Simulation summary

According to vdW-DF-C09, ZnFe5O8 [F-43m, No. 216] has a density of states within about 0.4 eV of the Fermi energy of 0.613 states/eV per atom, a spin polarization ratio near the Fermi energy of -28.65 % and a maximum atom-resolved spin moment of 3.731 μB.